Calculated properties

Calculations on the dissociation of adsorbed C₂H₂ into 2 adsorbed CH on Si-terminated TiSi(210) (b < c < a setting) with r2SCAN+rVV10//rev-vdW-DF2 (remark: the same calculation in rev-vdW-DF2 missed its lab check) yield an activation barrier from the adsorbed reactant of 1.39 eV and an energy of the transition state relative to the gas-phase reactant of -1.34 eV.
With r2SCAN+rVV10//rev-vdW-DF2, we obtain for the reaction CH2OH* → HCHO* + H* on Mo(321) (remark: the same calculation in rev-vdW-DF2 missed its lab check) an activation barrier from the adsorbed reactant of 0.62 eV.
With r2SCAN+rVV10//rev-vdW-DF2, we obtain for the reaction Al(acac)(CH3)2* → Al(acac)(CH3)* + CH3* on Al/Rh-terminated RhAl(110) (acac: acetylacetonate) (remark: the same calculation in rev-vdW-DF2 missed its lab check; the saddle has no imaginary mode on a rigid slab; an earlier saddle may be higher) an activation barrier from the adsorbed reactant of 0.09 eV and an energy of the transition state relative to the gas-phase reactant of -1.76 eV.
With RPBE//rev-vdW-DF2, we obtain for CNH* → NH* + C* on C/Rh(111) (C precoverage = 4.0 nm⁻²) (1.01 nm² surface supercell) (remark: the barrier may be too high, as the path starts above the reactants' lowest state; the layer rearranges into a higher form than its reference, and a lower one may exist) an activation barrier from the adsorbed reactant of 2.15 eV and an energy of the transition state less that on the clean surface, both relative to the gas of 0.70 eV.